gas-phase ligand substitution of TaI5 with SiH3N(CH3)2, giving Ta(N(CH3)2)I4 and releasing SiH3I by ωB97M-V//ωB97X-D3(BJ) (remark: not checked against measurements) => enthalpic barrier at 298 K from infinitely separated reactants along the singlet reaction path 30.2 kJ/mol
gas-phase reaction MoOF4 + Si(OCH3)(OSiH3)3 → MoO(CH3O)F3 + SiF(OSiH3)3, second reactant: a molecular model of a methoxy group; surface modeled: silica by ωB97M-V//ωB97X-D3(BJ) (remark: not checked against measurements) => enthalpic barrier at 298 K from infinitely separated reactants along the singlet reaction path -5.4 kJ/mol
the gas-phase reaction AlMe2(NHtBu) → AlMe2(NH2) + Me2C=CH2 by ωB97M(2)//PBE0-D3(BJ) (remark: not checked against measurements) => one-step activation enthalpy at 298 K 304.0 kJ/mol
gas-phase reaction Y(OtBu)3 + NH3 → Y(NH2)(OtBu)2 + tBuOH by PBE0-D3(BJ) (remark: not checked against measurements; the saddle lies below the separated products; the reactants first form a complex; the barrier from the reactants' complex may be much higher) => single-step enthalpy barrier at 298 K from separated reactants -38.0 kJ/mol, activation entropy at 298 K and 1 bar for a single step, relative to separated reactants -177 J/(mol K)
the gas-phase reaction InMe2(dmp) + H2O → InMe(OH)(dmp) + CH4, dmp: 3-dimethylaminopropyl by ωB97M(2)//PBE0-D3(BJ) (remark: not checked against measurements; the barrier from the reactants' complex may be much higher) => single-step enthalpy barrier at 298 K from separated reactants 68.6 kJ/mol
gas-phase reaction B(OiPr)3 + NH3 → B(NH2)(OiPr)2 + iPrOH by ωB97M(2)//PBE0-D3(BJ) (remark: not checked against measurements; the barrier from the reactants' complex may be much higher) => single-step enthalpy barrier at 298 K from separated reactants 110.7 kJ/mol
WBr5 + Si2H6 → WHBr4 + SiH3SiH2Br (gas-phase ligand exchange) by PW6B95-D3(BJ)//ωB97X-D3(BJ) (remark: not checked against measurements; strong spin-orbit coupling is left out) => activation enthalpy at 298 K relative to the separated reactants on the doublet surface 36.5 kJ/mol
the gas-phase reaction MoF6 + Si(OH)(NH2)3 → Mo(OSi(NH2)3)F5 + HF, second reactant: a molecular model of a silanol on nitride; surface modeled: silicon nitride by PW6B95-D3(BJ)//ωB97X-D3(BJ) (remark: not checked against measurements) => enthalpic barrier at 298 K from infinitely separated reactants along the singlet reaction path 32.4 kJ/mol
gas-phase reaction Zn(OEt)2 + HF → ZnF(OEt) + EtOH by ωB97M-V//PBE0-D3(BJ) (remark: not checked against measurements; the saddle lies below the separated products; the reactants first form a complex; the barrier from the reactants' complex may be much higher) => single-step enthalpy barrier at 298 K from separated reactants -50.0 kJ/mol, single-step activation free energy from separated reactants at 298 K and 1 bar -6 kJ/mol, single-step activation free energy from separated reactants at 500 K and 1 bar 25 kJ/mol, single-step activation free energy from separated reactants at 700 K and 1 bar 56 kJ/mol
InF3 + Si2H6 → InHF2 + SiH3SiH2F (gas-phase ligand exchange) by PBE0-D3(BJ)//ωB97X-D3(BJ) (remark: not checked against measurements) => enthalpic barrier at 298 K from infinitely separated reactants along the singlet reaction path -14.1 kJ/mol
gas-phase reaction HfEt4 → HfHEt3 + C2H4 by ωB97M(2)//PBE0-D3(BJ) (remark: not checked against measurements; the saddle lies below the separated products) => one-step activation enthalpy at 298 K 105.0 kJ/mol
the gas-phase reaction TaBr5 + NH3 → TaBr4(NH2) + HBr by ωB97M-V//PBE0-D3(BJ) (remark: not checked against measurements; the barrier from the reactants' complex may be much higher) => single-step enthalpy barrier at 298 K from separated reactants 27.4 kJ/mol, single-step activation free energy from separated reactants at 298 K and 1 bar 72 kJ/mol, single-step activation free energy from separated reactants at 500 K and 1 bar 103 kJ/mol, single-step activation free energy from separated reactants at 700 K and 1 bar 135 kJ/mol
gas-phase reaction SiMe2(OMe)2 + NH3 → SiMe2(NH2)(OMe) + MeOH by CCSD(T)//PBE0-D3(BJ) (remark: not checked against measurements; the barrier from the reactants' complex may be much higher) => single-step enthalpy barrier at 298 K from separated reactants 135.3 kJ/mol
gas-phase formation of TiBr3Cl and HBr from TiBr4 and HCl by protonolysis by CCSD(T)//ωB97X-D3(BJ) (remark: the same calculation in ωB97M-V missed its lab check on activation energies; its basis overbinds saddles with such heavy atoms, so the barrier is probably too low) => enthalpic barrier at 298 K from infinitely separated reactants along the singlet reaction path 60.3 kJ/mol
gas-phase reaction V(NMe2)4 + HF → VF(NMe2)3 + HNMe2 by PBE0-D3(BJ) (remark: not checked against measurements; the reactants first form a complex; the barrier from the reactants' complex may be much higher) => single-step enthalpy barrier at 298 K from separated reactants -38.3 kJ/mol, activation entropy at 298 K and 1 bar for a single step, relative to separated reactants -150 J/(mol K)
gas-phase protolytic ligand exchange between Al(CH3)3 and (CH3)3CNH2 forming Al((CH3)3CNH)(CH3)2 and CH4 by PW6B95-D3(BJ)//ωB97X-D3(BJ) (remark: the same calculation in ωB97M-V missed its lab check on activation energies) => enthalpic barrier at 298 K from infinitely separated reactants along the singlet reaction path 12.5 kJ/mol
gas-phase reaction SiH3(nPr) → SiH4 + propene by PBE0-D3(BJ) (remark: not checked against measurements) => one-step activation enthalpy at 298 K 300.1 kJ/mol, single-step entropy of activation, ΔS‡, at 298 K and 1 bar -11 J/(mol K)
the gas-phase reaction GaMe2(NEt2) → GaMe2(NHEt) + C2H4 by CCSD(T)//PBE0-D3(BJ) (remark: not checked against measurements) => one-step activation enthalpy at 298 K 283.1 kJ/mol
the gas-phase reaction Hf(OiPr)4 + HF → HfF(OiPr)3 + iPrOH by r²SCAN-D4//PBE0-D3(BJ) (remark: not checked against measurements; the saddle lies below the separated products; the reactants first form a complex; the barrier from the reactants' complex may be much higher) => single-step enthalpy barrier at 298 K from separated reactants -53.8 kJ/mol
gas-phase reaction BH2(OiPr) → BH + iPrOH by ωB97M(2)//PBE0-D3(BJ) (remark: not checked against measurements; the saddle lies below the separated products) => one-step activation enthalpy at 298 K 461.8 kJ/mol
gas-phase reaction TaF4(NHtBu) → TaF4(NH2) + Me2C=CH2 by CCSD(T)//PBE0-D3(BJ) (remark: not checked against measurements) => one-step activation enthalpy at 298 K 239.4 kJ/mol
gas-phase oxidative addition Ir(MeCp) + NH3 → IrH(MeCp)(NH2) by PBE0-D3(BJ)//ωB97X-D3(BJ) (remark: the same calculation in ωB97M-V missed its lab check on activation energies; strong spin-orbit coupling is left out) => activation enthalpy at 298 K relative to the separated reactants on the triplet surface -78.6 kJ/mol
the gas-phase reaction Hf(N(CH3)2)3Cp → HfH(N(CH3)2)2Cp + CH3NCH2 by optB88-vdW//PBE0-D3(BJ) (remark: the same calculation in ωB97M-V missed its lab check on main-group barriers) => ΔH‡(298 K), single step 179.8 kJ/mol
the gas-phase reaction Hf(NEt2)4 + H2S → Hf(NEt2)3(SH) + HNEt2 by PBE0-D3(BJ) (remark: not checked against measurements; the barrier from the reactants' complex may be much higher) => single-step enthalpy barrier at 298 K from separated reactants -7.7 kJ/mol, activation entropy at 298 K and 1 bar for a single step, relative to separated reactants -177 J/(mol K)
gas-phase reaction Ti(NMe2)3(OEt) → Ti(NMe2)3(OH) + C2H4 by ωB97M-V//PBE0-D3(BJ) (remark: not checked against measurements) => one-step activation enthalpy at 298 K 271.8 kJ/mol, ΔG^‡ for one step at 298 K, 1 bar 272 kJ/mol, ΔG^‡ for one step at 500 K, 1 bar 272 kJ/mol, ΔG^‡ for one step at 700 K, 1 bar 271 kJ/mol
gas-phase reaction Ni(MeCp)2 + H2 → Ni(MeCp)H + MeCpH by ωB97M-V//PBE0-D3(BJ) (remark: not checked against measurements; oxidative addition wasn't searched) => single-step enthalpy barrier at 298 K from separated reactants 155.4 kJ/mol, single-step activation free energy from separated reactants at 298 K and 1 bar 189 kJ/mol, single-step activation free energy from separated reactants at 500 K and 1 bar 214 kJ/mol, single-step activation free energy from separated reactants at 700 K and 1 bar 239 kJ/mol
gas-phase reaction Zr(nPr)(NMe2)3 → ZrH(NMe2)3 + propene by ωB97M(2)//PBE0-D3(BJ) (remark: not checked against measurements) => one-step activation enthalpy at 298 K 129.3 kJ/mol
gas-phase reaction Al(CH3)Br2 → AlBr + CH3Br by rev-vdW-DF2//PBE0-D3(BJ) (remark: the same calculation in ωB97M-V missed its lab check on main-group barriers) => ΔH‡(298 K), single step 357.6 kJ/mol
gas-phase reaction AlMe2(nBu) → AlHMe2 + C4H8, C4H8: 1-butene by r²SCAN-D4//PBE0-D3(BJ) (remark: the same calculation in ωB97M-V missed its lab check; the saddle lies below the separated products) => one-step activation enthalpy at 298 K 100.9 kJ/mol
gas-phase protolysis IrCp(CO)2 + CH3OH → Ir(CH3O)(CO)2 + CpH by PW6B95-D3(BJ)//ωB97X-D3(BJ) (remark: the same calculation in ωB97M-V missed its lab check on activation energies; the saddle lies below the separated products) => enthalpic barrier at 298 K from infinitely separated reactants along the singlet reaction path 101.0 kJ/mol
gas-phase oxidative addition MoCp2 + CH4 → MoH(CH3)Cp2 by PW6B95-D3(BJ)//ωB97X-D3(BJ) (remark: the same calculation in ωB97M-V missed its lab check on activation energies) => enthalpic barrier at 298 K from infinitely separated reactants along the singlet reaction path 50.9 kJ/mol
gas-phase reaction HfCl3(NEt2) → HfCl3(NHEt) + C2H4 by ωB97M-V//PBE0-D3(BJ) (remark: not checked against measurements) => one-step activation enthalpy at 298 K 324.3 kJ/mol, ΔG^‡ for one step at 298 K, 1 bar 324 kJ/mol, ΔG^‡ for one step at 500 K, 1 bar 324 kJ/mol, ΔG^‡ for one step at 700 K, 1 bar 324 kJ/mol